PET-OMat-S (machine-learned potential) gives SrCaBr$_2$ (space group R-3m) (-3% uniaxial deformation along [1-100]) (remark: without LO-TO splitting) a highest-frequency Γ mode without LO–TO splitting of 159 cm⁻¹. HSE06 predicts that Na$_7$LiTe$_4$ (space group P-43m) (remark: doubtful: it includes the strain energy of another functional's geometry) has a ΔH$_{mix}$ relative to Li$_2$Te (Fm-3m) and Na$_2$Te (Fm-3m) of 15.82 meV per atom.